Calculated properties

| formula | space group | case | theory | result |
|---|---|---|---|---|
| TiSi2 | Fddd | antisite disorder, long-range order parameter 0.74, where 1 is ordered and 0 random | GGA-PBEsol | typical distance from Ti to the nearest Ti 2.90 Å; typical distance from Ti to the nearest Si 2.53 Å; typical distance from Si to the nearest Si 2.49 Å |
| TiSi | Pnma | randomly placed Ti vacancies, 12.0 per 100 lattice sites, or 24% of the Ti sites | GGA-PBEsol | typical distance from Ti to the nearest Ti 3.08 Å; typical distance from Ti to the nearest Si 2.51 Å; typical distance from Si to the nearest Si 2.37 Å |
| N1 Ti1 | Fm-3m, No. 225 | randomly located titanium vacancy defects (V_Ti), concentration 24% on the titanium sublattice, 12.0 per 100 sites overall | GGA-PBEsol | typical distance from Ti to the nearest Ti 2.88 Å; typical distance from Ti to the nearest N 1.93 Å; typical distance from N to the nearest N 2.78 Å |
| Al3 Ti1 | I4/mmm, No. 139 | titanium atoms randomly occupying aluminum lattice sites, D0₂₂ structure, 12.0 defects per 100 lattice sites, i.e. 16% of the Al sublattice | GGA-PBEsol | typical distance from Ti to the nearest Ti 2.80 Å; typical distance from Ti to the nearest Al 2.72 Å; typical distance from Al to the nearest Al 2.74 Å |